Crystal & Case & Functional & Remark & Result \\
\hline
N on O's site with added H near the interface of amorphous Al2O3 on amorphous InGa3Zn2O8 & 0.2 Å into the amorphous InGa3Zn2O8 from interface 1 & HSE06 hybrid DFT & one site in one model; the glass itself may hold the carrier; the passivant doesn't stay bonded at the defect; includes a wider rearrangement of the stack; an unsure charge correction; this method missed its lab check & (+4/0) charge transition level above the a-InGa₃Zn₂O₈ VBM 1.87 eV \\
near-interface N_O plus H in an a-HfO₂/a-InGa₃Zn₂O₈ stack & 0.6 Å into the amorphous InGa3Zn2O8 from interface 1 & HISS & one site in one model; the passivant doesn't stay bonded at the defect; includes a wider rearrangement of the stack; an unsure charge correction; the same calculation in HSE06 missed its lab check & (+6/+5) charge transition level above the a-InGa₃Zn₂O₈ VBM 2.43 eV \\